First-principles data

At the r²SCAN with semicore states level, an O atom (bonded to 1 In, 1 Ga and 2 Zn at 1.83 to 2.31 Å) in amorphous 5:1:3 indium-gallium-zinc oxide (quenched sample no. 4, free of defects) (remark: such values missed their lab check; a learned potential made the glass) shows an oxygen-17 quadrupolar coupling C_Q of 2.59 MHz.
At the r2SCAN level, an O atom (bonded to 1 Ga and 2 Zn at 1.81 to 1.99 Å) in amorphous InGaZnO4 (cooled at 270 K/ps) (defect-free, quenched sample 1) (remark: such values missed their lab check; a learned potential made the glass) shows an oxygen-17 quadrupolar coupling C_Q of 4.99 MHz and a η (EFG) of 0.56.
According to PBEsol ΔSCF on r²SCAN+rVV10 geometries, a C atom (in C13H17HfO; bonded to 3 H and C; one of 2 alike) of the adsorbed product of the step O-H* + Hf(MeCp)2Me(OMe) → O-Hf(MeCp)2(OMe)* + CH4 on α-cristobalite SiO2(101) with 4.9 single silanols per nm² (coverage 0.61 per nm²) (remark: its lab check passed, but had no case like this; the product may have lower forms) has a C 1s core-level binding energy (CLBE, from the surface's pre-adsorption vacuum level, aligned to one measured peak) of 290.21 eV.
According to PBEsol (partly with r²SCAN force constants) + T-matrix and Boltzmann transport, a Hf substitutional on C in 4H-SiC (4H structure, orientationally averaged, neutral defect, hafnium relaxed away from the hexagonal carbon site, resembling an interstitial-vacancy complex) (remark: the same calculation in r2SCAN missed its lab check; rough, as it's largely extrapolated to long waves; from a small supercell, whose images affect the defect strongly; rough, as it relaxed to another structure than r2SCAN's; that move may be an artifact of one k-point; rough, as its distortion may be an artifact of one k-point) has a lattice thermal conductivity (LTC) with 1 × 10^21 defects/cm^3 at T = 300 K of 20.9 W m-1 K-1.
According to r2SCAN, tetragonal (P42/nmc) Hf0.5Zr0.5O2 with Cd on 9.38% of the cation sites and compensating vacancies on 4.69% of the O sites (stress-free, one quasi-random Zr15Hf14Cd3O61 cell) (remark: the same calculation in r2SCAN+rVV10 missed its lab check; the polar phase is strongly distorted; a more distorted form of the stress-free polar phase is lower; the tetragonal cell is distorted, and is tetragonal only on average) has an energy relative to the polar orthorhombic Pca2_1 phase of -44.8 meV per formula unit.
According to a collision-limit estimate on ωB97M-V//PBE0-D3(BJ), the gas-phase reaction MoCl4(OH) → MoCl4 + OH (remark: not checked against measurements) has a log10 of the upper limit to the high-pressure-limit rate constant (s⁻¹) at 200 °C of -8.4, a log10 of the upper limit to the high-pressure-limit rate constant (s⁻¹) at 300 °C of -3.9 and a log10 of the upper limit to the high-pressure-limit rate constant (s⁻¹) at 400 °C of -0.9.
At the LDA level, Ca-doped rock-salt MgO (1 Ca replacing Mg in 16 formula units) (stress-free, space group Im-3m, pseudocubic axes a ≤ b ≤ c, single domain at 0 K and fixed strain) (remark: the same calculation in r2SCAN+rVV10 missed its lab check; r2SCAN+rVV10 misses the rise in permittivity seen in real (Be,Mg)O films) shows an average total (electronic + ionic) dielectric constant of 10.3, a static dielectric constant along a of 10.3, a static dielectric constant along b of 10.3 and a c-axis static κ of 10.3.
According to r2SCAN, a Zn atom (neighbours O at 1.90, 1.91 and 1.98 Å; nearest metal Zn at 2.86 Å; 2.0 Å from the defect) at an O vacancy (charge +1; the missing O was bonded to 4 Zn; nearest metals Zn at 1.8 Å, Zn at 1.9 Å, Zn at 2.0 Å, Zn at 2.3 Å and Ga at 3.5 Å) in amorphous 1:1:4 indium-gallium-zinc oxide (remark: not checked against measurements; a learned potential made the glass; the isotropic part lacks core polarization; this form is never the stable one in HSE06) has an isotropic HFCC of ⁶⁷Zn of 25.2 MHz, a ⁶⁷Zn hyperfine tensor eigenvalue closest to zero of 18.3 MHz, a principal ⁶⁷Zn HFCC (middle in magnitude) of 20.1 MHz and a ⁶⁷Zn hyperfine coupling Azz (largest-magnitude principal value) of 37.3 MHz.